Computed values

amorphous Ga-Zn oxide (Ga:Zn = 5:1), O atom (neighbours Ga at 1.86 Å (which has 4 O), Ga at 1.87 Å (5 O), Ga at 1.87 Å (5 O)), defect-free, quenched sample 1, 1 eV broadening, energy scale calibrated to ZnO's measured peak | r²SCAN with a full core hole (remark: such values missed their lab check; a learned potential made the glass) | O K-edge absorption onset at a cross section of 0.25 Mb 533.39 eV | center of mass of the O K-edge XAS spectrum between 528 and 548 eV 538.84 eV | photon energy of the 1st of 3 absorption maxima at the oxygen K edge 535.4 eV | hν at the 2nd of 3 O K-edge absorption maxima 538.2 eV | O K-edge photoabsorption peak location (no. 3 of 3) 545.0 eV
amorphous In-Zn-O with In:Zn = 1:2, O atom (neighbours Zn at 1.96 Å (which has 4 O), Zn at 2.01 Å (4 O), Zn at 2.02 Å (4 O), In at 2.13 Å (5 O)), defect-free, quenched sample 6, 1 eV broadening, energy scale calibrated to ZnO's measured peak | r²SCAN with a full core hole (remark: such values missed their lab check; a learned potential made the glass) | O K-edge absorption onset at a cross section of 0.25 Mb 532.15 eV | center of mass of the O K-edge XAS spectrum between 528 and 548 eV 538.40 eV | photon energy of the 1st of 2 absorption maxima at the oxygen K edge 534.0 eV | hν at the 2nd of 2 O K-edge absorption maxima 539.1 eV
amorphous mixed oxide of indium, gallium and zinc in the atomic proportions 4:2:3, O atom (neighbours Ga at 1.85 Å (which has 5 O), Zn at 1.89 Å (4 O), Ga at 1.89 Å (4 O)), defect-free, quenched sample 6, 1 eV broadening, energy scale calibrated to ZnO's measured peak | r²SCAN with a full core hole (remark: such values missed their lab check; a learned potential made the glass) | O K-edge absorption onset at a cross section of 0.25 Mb 532.64 eV | center of mass of the O K-edge XAS spectrum between 528 and 548 eV 538.69 eV | photon energy of the 1st of 2 absorption maxima at the oxygen K edge 535.1 eV | hν at the 2nd of 2 O K-edge absorption maxima 538.2 eV
amorphous Ga-Zn-O with Ga:Zn = 2:1, O atom (of a hydroxyl; neighbours Ga at 1.84 Å (which has 4 O), Ga at 1.92 Å (5 O); H at 0.993 Å; 0.99 Å from the defect) at interstitial H (charge +1; as a hydroxyl; nearest metals Ga at 2.3 Å, Ga at 2.4 Å, Ga at 2.6 Å, Ga at 3.3 Å and Ga at 3.3 Å), 1 eV broadening, energy scale calibrated to ZnO's measured peak | r²SCAN with half a core hole (remark: such values missed their lab check; a learned potential made the glass) | O K-edge absorption onset at a cross section of 0.25 Mb 534.48 eV | center of mass of the O K-edge XAS spectrum between 528 and 548 eV 540.90 eV | photon energy at the only peak of the oxygen K-edge X-ray absorption spectrum 541.0 eV
amorphous mixed oxide of indium, gallium and zinc in the atomic proportions 1:2:1, O atom (neighbours Ga at 1.83 Å (which has 4 O), Ga at 1.90 Å (5 O), Zn at 1.92 Å (4 O)), defect-free, quenched sample 5, 1 eV broadening, energy scale calibrated to ZnO's measured peak | r²SCAN with a full core hole (remark: such values missed their lab check; a learned potential made the glass) | O K-edge absorption onset at a cross section of 0.25 Mb 532.44 eV | center of mass of the O K-edge XAS spectrum between 528 and 548 eV 538.97 eV | photon energy of the 1st of 3 absorption maxima at the oxygen K edge 534.4 eV | hν at the 2nd of 3 O K-edge absorption maxima 538.3 eV | O K-edge photoabsorption peak location (no. 3 of 3) 545.8 eV
amorphous In-Ga-Zn oxide (In:Ga:Zn = 2:3:1), O atom (neighbours Zn at 1.96 Å (which has 4 O), Zn at 2.02 Å (4 O), In at 2.15 Å (5 O), In at 2.20 Å (5 O)), defect-free, quenched sample 1, 1 eV broadening, energy scale calibrated to ZnO's measured peak | r²SCAN with half a core hole (remark: such values missed their lab check; a learned potential made the glass) | O K-edge absorption onset at a cross section of 0.25 Mb 531.65 eV | center of mass of the O K-edge XAS spectrum between 528 and 548 eV 538.78 eV | photon energy of the 1st of 3 absorption maxima at the oxygen K edge 533.2 eV | hν at the 2nd of 3 O K-edge absorption maxima 535.6 eV | O K-edge photoabsorption peak location (no. 3 of 3) 545.7 eV
amorphous In-Ga-O with In:Ga = 2:1, O atom (neighbours In at 2.08 Å (which has 5 O), In at 2.09 Å (5 O), In at 2.24 Å (6 O); 2.63 Å from the defect) at an O vacancy (charge +2; the missing O was bonded to 2 In and 1 Ga; nearest metals Ga at 2.1 Å, In at 2.3 Å, In at 2.4 Å, In at 3.4 Å and In at 3.6 Å), 1 eV broadening, energy scale calibrated to ZnO's measured peak | LAK with a full core hole on r²SCAN geometries (remark: such values missed their lab check; a learned potential made the glass) | O K-edge absorption onset at a cross section of 0.25 Mb 530.92 eV | center of mass of the O K-edge XAS spectrum between 528 and 548 eV 537.98 eV | photon energy of the 1st of 4 absorption maxima at the oxygen K edge 533.0 eV | hν at the 2nd of 4 O K-edge absorption maxima 538.0 eV | O K-edge photoabsorption peak location (no. 3 of 4) 543.6 eV | energy of the 4th of 4 peaks in the oxygen K-edge X-ray absorption spectrum 546.5 eV
amorphous In-Zn-O with In:Zn = 1:1, O atom (neighbours Zn at 1.96 Å (which has 4 O), Zn at 1.98 Å (4 O), In at 2.09 Å (5 O), In at 2.28 Å (6 O)), defect-free, quenched sample 7, 1 eV broadening, energy scale calibrated to ZnO's measured peak | r²SCAN with a full core hole (remark: such values missed their lab check; a learned potential made the glass) | O K-edge absorption onset at a cross section of 0.25 Mb 531.90 eV | center of mass of the O K-edge XAS spectrum between 528 and 548 eV 538.44 eV | photon energy of the 1st of 2 absorption maxima at the oxygen K edge 533.7 eV | hν at the 2nd of 2 O K-edge absorption maxima 537.2 eV
amorphous In-Ga oxide (In:Ga = 1:5), O atom (neighbours Ga at 1.89 Å (which has 5 O), Ga at 1.93 Å (5 O), In at 2.05 Å (5 O)), defect-free, quenched sample 3, rearranged to a lower form, 1 eV broadening, energy scale calibrated to ZnO's measured peak | r²SCAN with a full core hole (remark: such values missed their lab check; a learned potential made the glass) | O K-edge absorption onset at a cross section of 0.25 Mb 532.29 eV | center of mass of the O K-edge XAS spectrum between 528 and 548 eV 539.14 eV | photon energy of the 1st of 3 absorption maxima at the oxygen K edge 534.2 eV | hν at the 2nd of 3 O K-edge absorption maxima 539.1 eV | O K-edge photoabsorption peak location (no. 3 of 3) 542.3 eV
amorphous In-Zn-O with In:Zn = 2:1, O atom (neighbours Zn at 1.92 Å (which has 4 O), In at 2.07 Å (6 O), In at 2.09 Å (5 O)), defect-free, quenched sample 4, 1 eV broadening, energy scale calibrated to ZnO's measured peak | r²SCAN with a full core hole (remark: such values missed their lab check; a learned potential made the glass) | O K-edge absorption onset at a cross section of 0.25 Mb 531.24 eV | center of mass of the O K-edge XAS spectrum between 528 and 548 eV 538.41 eV | photon energy of the 1st of 3 absorption maxima at the oxygen K edge 532.9 eV | hν at the 2nd of 3 O K-edge absorption maxima 537.7 eV | O K-edge photoabsorption peak location (no. 3 of 3) 543.5 eV
amorphous In-Ga oxide (In:Ga = 1:2), O atom (neighbours Ga at 1.94 Å (which has 5 O), Ga at 2.03 Å (6 O), In at 2.16 Å (5 O), In at 2.36 Å (6 O)), defect-free, quenched sample 7, 1 eV broadening, energy scale calibrated to ZnO's measured peak | r²SCAN with half a core hole (remark: such values missed their lab check; a learned potential made the glass) | O K-edge absorption onset at a cross section of 0.25 Mb 531.84 eV | center of mass of the O K-edge XAS spectrum between 528 and 548 eV 538.78 eV | photon energy of the 1st of 4 absorption maxima at the oxygen K edge 535.2 eV | hν at the 2nd of 4 O K-edge absorption maxima 538.4 eV | O K-edge photoabsorption peak location (no. 3 of 4) 541.0 eV | energy of the 4th of 4 peaks in the oxygen K-edge X-ray absorption spectrum 546.5 eV
amorphous mixed oxide of indium, gallium and zinc in the atomic proportions 2:1:3, O atom (neighbours Ga at 1.83 Å (which has 4 O), Zn at 1.91 Å (4 O), In at 2.08 Å (5 O)), defect-free, quenched sample 3, 1 eV broadening, energy scale calibrated to ZnO's measured peak | LAK with a full core hole on r²SCAN geometries (remark: such values missed their lab check; a learned potential made the glass) | O K-edge absorption onset at a cross section of 0.25 Mb 532.03 eV | center of mass of the O K-edge XAS spectrum between 528 and 548 eV 538.57 eV | photon energy of the 1st of 3 absorption maxima at the oxygen K edge 535.4 eV | hν at the 2nd of 3 O K-edge absorption maxima 538.4 eV | O K-edge photoabsorption peak location (no. 3 of 3) 542.7 eV